## Ni2YSi2 (I4/mmm), biaxially strained by +2% in the (110) plane
PBEsol results
DOS near EF (about ±0.2 eV): 0.668 states/eV per atom
ΔE vs. the undeformed cell: 8.781 meV atom⁻¹
mean in-plane stress σ∥ (positive = tensile): 4.561 GPa

## SrSe3 (P-421m)
HSE06 results
ΔEf: -1.07 eV atom⁻¹